Calculated properties

[DFT (PBE)] Y4CaCdSe8 (space group F-43m): theoretical energy band gap = 1.26 eV
[PBE+D3(BJ)] orthorhombic SiS2, phosphorus substitutional on sulfur (P_S), 1 of 24 replaced: a = 5.276 Å, unit cell dimension b = 9.715 Å, cell length c = 5.526 Å, mean dopant–neighbour distance over the 2 closest atoms = 2.236 Å, lattice volume change on a per-atom basis = -0.413 %
[SCAN] 3R-MoS2: theoretical smallest direct gap = 1.851 eV
[DFT (PBEsol)] WMoN2 (space group P3m1, no. 156), neutral molybdenum vacancy (V_Mo) (site 1 of 2), 32-atom host supercell: mean radial displacement of the defect's first coordination shell (positive outward) = 0.018 Å, maximum host-atom displacement = 0.167 Å